Crystal  Symmetry  System  Functional  Remark  Result
ScNb₂Al  P4/mmm, #123  Zr at the Sc position (Zr_{Sc}), 1 in every 8 substituted  HSE06  -  density of states N(E) averaged over approximately EF ± 0.4 eV 0.630 states/eV per atom
TiPd2  I4/mmm  Cd substituting for Ti, 1 in 9  r2SCAN  -  density of states N(E) averaged over approximately EF ± 0.4 eV 0.590 states/eV per atom
θ-Al2Cu  I4/mcm  Na substituting for Al, 6.25% Na  MS-PBEl  -  density of states N(E) averaged over approximately EF ± 0.4 eV 0.342 states/eV per atom
Hf₄In₂BN  P-3m1, #164  -  rev-vdW-DF2  -  density of states N(E) averaged over approximately EF ± 0.4 eV 0.390 states/eV per atom
MgMo₂O₅  Cmcm, #63  -  PBEsol  doubtful: the cell's symmetry or starting geometry may have kept it from a lower structure  density of states N(E) averaged over approximately EF ± 0.4 eV 0.451 states/eV per atom
Ag5Al3  I4mm  Li substituting for Ag (site 2 of 4), 10% Li  HSE06  -  density of states N(E) averaged over approximately EF ± 0.4 eV 0.198 states/eV per atom
3R-NbSe2  R3m  Cl substituting for Se (site 1 of 2), 1 in 32  LDA  doubtful: the cells may differ in a second way, such as a distortion that only some of them made, so their differences needn't come from the stated change  density of states N(E) averaged over approximately EF ± 0.4 eV 0.674 states/eV per atom
WMo2CrN4  P3m1  C substituting for N (site 5 of 8), 12.5% C  HSE06  doubtful: the average over energy may be far from the value at the Fermi level itself, and can even change the other way  density of states N(E) averaged over approximately EF ± 0.4 eV 0.284 states/eV per atom
Mg15Sb  P-6m2  Cu substituting for Mg (site 2 of 5), 1 in 45  PBEsol  -  density of states N(E) averaged over approximately EF ± 0.4 eV 0.400 states/eV per atom
Fe₂Co₃  P-6m2, #187  Ir at the Co position (Ir_{Co}) (site 4 of 4), 16.7% Ir doping  OFR2  -  density of states N(E) averaged over approximately EF ± 0.4 eV 1.149 states/eV per atom; spin polarisation of the electronic states near the Fermi level -49.63 %; M_tot per cell 18.98 μB; maximum local spin moment 2.641 μB
CoNiB  Fdd2, #43  -  HSEsol  -  density of states N(E) averaged over approximately EF ± 0.4 eV 0.399 states/eV per atom
Sr2Ag3Zn4Sn  P-4m2  -  r2SCAN  -  density of states N(E) averaged over approximately EF ± 0.4 eV 0.432 states/eV per atom
Mg₄Ag₃In  P4/mmm, #123  Tl at the In position (Tl_{In}), 1 in every 4 substituted  HSE06  -  density of states N(E) averaged over approximately EF ± 0.4 eV 0.234 states/eV per atom
Au₃Cu₁₃  Amm2, #38  neutral B interstitial defect (Bᵢ), 32-atom supercell  r2SCAN+D3(BJ)  -  density of states N(E) averaged over approximately EF ± 0.4 eV 0.279 states/eV per atom
NbSn₃S₈  P3m1, #156  Sb at the S position (Sb_{S}) (site 3 of 8), 1 in every 24 substituted  r2SCAN+D3(BJ)  -  density of states N(E) averaged over approximately EF ± 0.4 eV 0.285 states/eV per atom
Ta3Nb5N8  P-6m2  Mo substituting for Ta (site 1 of 2), 11.1% Mo  HSE06  -  density of states N(E) averaged over approximately EF ± 0.4 eV 0.106 states/eV per atom